Simulation summary

The reaction O-HfI3* + H2S → O-HfI2(SH)* + HI (co-reactant's ligand exchange; following O-H* + HfI4 → O-HfI3* + HI; the grafted Hf is bonded to one O and one OH of the surface) on α-cristobalite SiO2(101) with 4.9 single silanols per nm² (1.63 nm² cell) was studied in r²SCAN+rVV10 (remark: not checked against measurements), where its precursor-state adsorption energy before reaction (negative = bound) equals -0.53 eV, its ΔE_rxn from the separated reactants to the separated products equals 0.53 eV, its reaction energy at the most stable site found, from separated reactants to separated products equals 0.45 eV, its energy of reaction from isolated reactants to adsorbed products, before any product desorbs equals 0.17 eV and its E_des (product) equals 0.35 eV.